We ran r²SCAN + spin-orbit coupling on C9H11Br2NO5 (#2) and found that its VB spin splitting is 0.00 meV, its VB spin-splitting coefficient α is 0.00 eV Å, its energy separation of the spin-split conduction bands is 0.00 meV and its spin-splitting parameter α of the conduction band is 0.00 eV Å. When Fe11Ga13O32 (#2) is calculated with r²SCAN+U, the computed energy gap is 0.62 eV. We ran r2SCAN meta-GGA on Mo5As4 (I4/m) and found that its Fermi-level density of states is 0.41 per eV per atom. When Rb2AlF5 (#123) is calculated with r²SCAN shifted to the HSE06 gap, the n∞ is 1.37, the ε∞ is 1.88, the n at 589 nm is 1.38, the long-wavelength birefringence is 0.006, the birefringence value (Δn) at λ = 589 nm is 0.007 and the Vd is 120.